Ag₂InF₆ (P4₂/mnm, No. 136); r²SCAN; net spin moment: 0.1 μB/atom
Y₂Al₃Si₂ (C2/m, No. 12); r²SCAN; first moment of the normalized yttrium partial phonon density of states: 162 1/cm; first moment of the normalized aluminum partial phonon density of states: 224 1/cm; first moment of the normalized silicon partial phonon density of states: 285 1/cm